Computed values

CuCo5Ti2 [I4/mmm, tetragonal]
functional: DFT-PBEsol
magnetization M: 0.39 μ_B/atom

NiPtCo2 (100) surface [I4/mmm, tetragonal], slab thickness = 5.4 Å
functional: WC
magnetization M: 1.25 μ_B/atom

In4Ir5Fe (110) surface [P4/mmm, tetragonal], slab thickness = 8.5 Å
functional: DFT-r2SCAN
magnetization M: 0.47 μ_B/atom

Co3Ni [Pm-3m], (111) surface, 6.0 Å film
functional: DFT-PBEsol
magnetization M: 1.48 μ_B/atom

RhCoP [P4/nmm], (101) surface, 9.0 Å film
functional: DFT-r2SCAN
magnetization M: 0.31 μ_B/atom

Fe10Si, (100)-oriented film, approx. thickness 10 Å, Co instead of the outermost Fe
functional: optB88-vdW
magnetization M: 2.06 μ_B/atom

Mn2Te3 (10-11) surface [P6_3/mcm, hexagonal], slab thickness = 8.1 Å
functional: DFT (LDA)
magnetization M: 1.29 μ_B/atom

Cr2ZrS4, (001) film, about 11 Å thick (on the ordered crystal's own axes), with Se for the outermost S
functional: DFT (LDA)
magnetization M: 0.35 μ_B/atom

MoCs2OBr5 (100) surface [I4mm, tetragonal], slab thickness = 15.0 Å
functional: DFT (LDA)
magnetization M: 0.11 μ_B/atom

Co2Rh (001) surface [P4/nmm, tetragonal], slab thickness = 10.4 Å
functional: DFT-HSE06
magnetization M: 1.71 μ_B/atom

PtCo [P2_1/m, monoclinic]
functional: DFT-PBEsol
magnetization M: 1.15 μ_B/atom
experimental value: PtCo (CuAu type, P4/mmm): saturation moment per atom = 1 μB (0 K, ordered state)

GaMn3 [Pm-3m, cubic]
functional: SOGGA
magnetization M: 1.07 μ_B/atom
experimental value: GaMn3 (D022, I4/mmm): saturation moment per atom = 0.26 μB

RbMnVCl6 [P312], (11-20) surface, 9.5 Å film
functional: DFT-PBEsol
magnetization M: 0.78 μ_B/atom

Co2TiSe3 [P2_1/m, monoclinic], 2D slab, 2-layer
functional: DFT-r2SCAN
magnetization M: 0.64 μ_B/atom

Pt3Co15Mo3Nb2Ta [P1, triclinic]
functional: DFT-r2SCAN
magnetization M: 0.50 μ_B/atom

Mo2TaC, (11-20)-oriented film, ~8 Å thick, indexed on the ordered crystal's axes, outermost Mo replaced by V
functional: DFT-HSE06
magnetization M: 0.28 μ_B/atom

GaCo3Fe2 [C2/m, monoclinic]
functional: DFT-HSE06
magnetization M: 1.95 μ_B/atom

CoIr2Ru2 [Immm, orthorhombic]
functional: mBEEF
magnetization M: 0.34 μ_B/atom

diiron carbide (Fe2C) [Pbcm, orthorhombic]
functional: DFT-PBEsol
magnetization M: 0.90 μ_B/atom
experimental value: Fe2C (ε): saturation moment per atom = 1.15 μB

BiMnCaSrO6 [Cm, monoclinic]
functional: TASK
magnetization M: 0.36 μ_B/atom

CoMn2V3 (110) surface [P4/mmm, tetragonal], slab thickness = 8.1 Å
functional: DFT-PBEsol
magnetization M: 0.05 μ_B/atom

Ta3Fe3Co5Sn [Cm]
functional: MS-PBEl
magnetization M: 0.64 μ_B/atom

FeInCu2Se4 (100) surface [I-42m, tetragonal], slab thickness = 8.5 Å
functional: DFT-PBEsol
magnetization M: 0.40 μ_B/atom

Fe8Ir [C2/m]
functional: DFT-PBEsol
magnetization M: 2.13 μ_B/atom